First-principles data

MnFe2PdNi2 (space group Cm), +2.4% biaxial strain in the (001) plane / GGA-PBEsol / net spin moment 1.7 μB/atom
chromium zirconium nitride CrZrN2 (space group No. 123) / GGA-PBE / net spin moment 0.7 μB/atom
Ta4OsFe2Ir intermetallic (space group No. 166), -3.6% [0001] uniaxial strain, lateral dimensions fixed / PW91 / net spin moment 0.4 μB/atom
MnCoPdNi (space group Pmm2), +1% biaxial strain in the (010) plane / DFT-LDA / net spin moment 1.5 μB/atom
chromium trichloride, two-dimensional crystal, same cell size and shape as CrBr3 / DFT-LDA / net spin moment 0.8 μB/atom
titanium chromium molybdenum nitride Ti3CrMo2N6 (space group No. 174), -0.75% (0001) biaxial strain / GGA-PBEsol / net spin moment 0.0 μB/atom
MgMnTe2 (space group P-4m2), -1.2% uniaxial strain along [001] / DFT-LDA / net spin moment 0.0 μB/atom
Sr2FeTaO6 (space group P4/mmm) / LAK / net spin moment 0.5 μB/atom
ThFe2 intermetallic (space group No. 227) / DFT-LDA / net spin moment 0.8 μB/atom
cubic potassium manganese trifluoride, magnetic moments reversed on every other (111) plane / GGA-PBEsol / net spin moment 0.0 μB/atom
B2 MnHg, -3% (111) biaxial strain / DFT-LDA / net spin moment 0.0 μB/atom
A-type praseodymium sesquioxide, -4.5% [1-100] uniaxial strain, lateral dimensions fixed / GGA-PBE / net spin moment 0.8 μB/atom
HfFe6Si6 (space group P6/mmm) / r²SCAN (remark: not the ground state) / net spin moment 0.9 μB/atom
Fe3Co2Ni (space group P4/mmm) / WC / net spin moment 2.1 μB/atom
AlMoCo6 intermetallic (space group No. 187), +1.6% (11-20) biaxial strain / GGA-PBE / net spin moment 0.6 μB/atom
manganese cobalt arsenide MnCoAs (space group No. 129) / DFT-LDA / net spin moment 1.0 μB/atom